Calculated properties

formula & system & functional & remark & molecular desorption activation energy from the local Arrhenius slope at 250 °C [eV] & lg(k$_{des}$/s⁻¹), molecular desorption, T = 150 °C & lg(k$_{des}$/s⁻¹), molecular desorption, T = 250 °C & lg(k$_{des}$/s⁻¹), molecular desorption, T = 350 °C \\
\hline
amorphous Si3N4 with 4.3 NH2 and 4.3 NH per nm² & tricarbonyl(trimethylenemethane)ruthenium adsorbed on a full inhibitor layer of acetic acid (bound by AcOH + NH2* → C2H3O2* + NH3; 4.3 per nm²), less one molecule per cell,, 1.16 nm² cell & transition-state theory on optB88-vdW//r²SCAN+rVV10 & not checked against measurements; one patch of a glass that a learned potential made; the slab has a lower form; with estimated vibrations & 0.72 & 8.9 & 10.6 & 11.7 \\